First-principles data

[TASK] O vacancy near the SiO2/polar-GaN interfaces, 2.5 Å into amorphous SiO2 from interface 1 (Ga face, (0001), of GaN), site bonded to 2 Si (remark: one site in one model; a lower state of another sort isn't counted; the defect moves or rebonds away from this site; a charge may be bound only by the small cell; the same calculation in HSE06 missed its lab check): transition level above valence band of GaN (+2/0) = 1.27 eV
[LAK with a full core hole on r2SCAN geometries] InGaZnO4 in the amorphous state, O atom (of a hydroxyl; neighbours In at 2.15 Å (which has 6 O), In at 2.25 Å (6 O), In at 2.51 Å (6 O); H at 0.991 Å; 0.99 Å from the defect) at interstitial H (charge +1; as a hydroxyl; nearest metals In at 2.5 Å, In at 2.7 Å, Ga at 2.7 Å, Ga at 2.9 Å and In at 3.1 Å) (remark: such values missed their lab check; a learned potential made the glass): shift of the onset of the O K-edge absorption (relative to the same atom without the defect) = 2.33 eV, shift of the centroid of the O K-edge absorption (relative to the same atom without the defect) = 1.12 eV
[a collision-limit estimate on ωB97M(2)//PBE0-D3(BJ)] gas-phase reaction ScCl2(OH) → ScCl2 + OH (remark: not checked against measurements): log10 of an upper bound on the high-pressure rate constant in s⁻¹ (200 °C) = -41.9, log10 of an upper bound on the high-pressure rate constant in s⁻¹ (300 °C) = -31.6, log10 of an upper bound on the high-pressure rate constant in s⁻¹ (400 °C) = -24.4
[ωB97M-V//ωB97X-D3(BJ)] electron ionization of gaseous Sb(SiH3)2 with neutral loss of Sb(SiH3) to leave SiH3⁺ and 2 free electrons (remark: not checked against measurements): thermochemical threshold energy at 0 K = 10.37 eV
[r2SCAN meta-GGA] Mo (Im-3m), P migration by the interstitial mechanism (remark: not checked against measurements; the barrier differs much at the rougher settings that chose the path): migration barrier for diffusion in three dimensions (without zero-point energy) = 0.34 eV, migration barrier for diffusion in three dimensions (with zero-point energy) = 0.31 eV
[DD-r2SCAN + one-dimensional multiphonon theory with HSE06 coupling] m-zirconia, point defect F_i, total magnetic moment 2 μB for q = +1 and 1 μB for q = 0, metastable configuration at q = +1 (remark: the same atoms are lower as another defect; the carrier changes its orbital on the way; the host also self-traps holes; from an extrapolated curve; near or past the s-wave limit, so it only shows fast capture; such values missed their lab check badly, and real capture can be far faster): direct multiphonon capture cross-section at 300 K (hole capture at charge 0) = 4.4e-14 cm²
[r2SCAN-D4//ωB97X-D3(BJ)] gas-phase dissociative ionization e⁻ + MoCpH(CO)3 → MoH(CO)3⁺ + Cp + 2 e⁻ (remark: not checked against measurements): thermochemical threshold energy at 0 K = 12.14 eV
[HSE06 on r2SCAN geometries (VASP)] SiC (P63mc), S on C's site at the single Shockley stacking fault (3,1) on (0001), 4H polytype, Zhdanov numbers counted towards the Si face, charge 0 (remark: not checked against measurements; a lower structure may be missing): segregation energy (on the site nearest the fault plane, negative if bound, from the bulk's hexagonal site) = -0.030 eV, segregation energy (on the lowest site near the fault, negative if bound, from the bulk's hexagonal site) = -0.381 eV
[r2SCAN+rVV10] HCl adsorbed on Co(0001) bearing a monolayer H overlayer in fcc hollows, non-dissociative adsorption, θ = 1.19 nm⁻²: shortest nonbonded distance from adsorbate H to surface Co = 3.01 Å, largest change in Cl-H bond length on adsorption = 0.007 Å
[HSE06 on r2SCAN geometries] amorphous indium-gallium oxide (1:5 In:Ga), O atom (neighbours Ga at 1.89 Å (which has 4 O), Ga at 2.02 Å (4 O), Ga at 2.10 Å (6 O), In at 2.26 Å (5 O); 2.62 Å from the defect) at an O vacancy (charge +1; the missing O was bonded to 1 In and 2 Ga; nearest metals Ga at 1.9 Å, In at 2.2 Å, Ga at 2.4 Å, Ga at 3.4 Å and Ga at 3.7 Å) (remark: a learned potential made the glass; this form is never the stable one in HSE06): net s spin on the atom (in its PAW sphere) = 0.013 electrons, net p spin on the atom (in its PAW sphere) = 0.075 electrons
[harmonic transition-state theory on RPBE//rev-vdW-DF2] reaction SiCl3N(CH3)2* → N(CH3)2* + SiCl3* on Si/Ti-terminated C54-TiSi2(131) (axes a < b < c) (remark: only an estimate, as no saddle converged; further bonds break past the saddle): log10 of the backward rate constant in s⁻¹ (300 °C, per site at unit coverages) = -8.8, log10 of the reaction probability per collision from the gas (300 °C) = -14.5
[DD-RSH-CAM] ordered PbZr0.5Ti0.5O3 (#160), point defect N_i (remark: a lower state may be missing; this method missed its lab check on levels): zero phonon line (electron capture at charge 0) = 2.26 eV, relaxation energy (electron capture at charge 0) = 1.16 eV, mean phonon energy (electron capture at charge 0) = 74 meV, classical barrier to nonradiative capture (electron capture at charge 0) = 0.26 eV, emission peak if radiative (electron capture at charge 0) = 1.10 eV, emission width at 300 K (electron capture at charge 0) = 0.73 eV
[DD-r2SCAN] diamond cubic Si (Fd-3m), Tl on Si's site, net spin 1 μB at charge 0 and 0 μB at charge -1 (remark: from an extrapolated curve; such values missed their lab check): relaxation energy (charge 0, from the geometry of charge -1) = 0.05 eV, Huang Rhys factor (charge 0, from the geometry of charge -1) = 2.7
[harmonic transition-state theory on rev-vdW-DF2] reaction HMe-amd* → Me-amd* + H* on Al-terminated RuAl(100), HMe-amd: N,N'-dimethylacetamidine, Me-amd: N,N'-dimethylacetamidinate (remark: this method missed its lab check on barriers): log10 of the forward rate constant in s⁻¹ (200 °C) = 6.3, log10 of the forward rate constant in s⁻¹ (300 °C) = 7.7, log10 of the forward rate constant in s⁻¹ (400 °C) = 8.7, log10 of the backward rate constant in s⁻¹ (300 °C, per site at unit coverages) = -0.6, log10 of the reaction probability per collision from the gas (300 °C) = 0.0
[rev-vdW-DF2] Hf(N(CH3)2) adsorbed on Si-terminated HfSi(210) (axes b < c < a): net Bader charge on the adsorbate = 0.31 e, work function change on adsorption (one adsorbate per 1.07 nm²) = -1.12 eV, highest harmonic wavenumber of the adsorbate = 3029 cm-1
[optB88-vdW//rev-vdW-DF2] AlH(CH3)2I(ads) → Al(CH3)2I(ads) + H(ads) on Al-terminated Al3Ti(110) (remark: this method puts whole depositions too far uphill; a bond is so stretched that an adsorbate may be little more than its pieces; an adsorbate has partly split): reaction energy (each species adsorbed separately) = 0.13 eV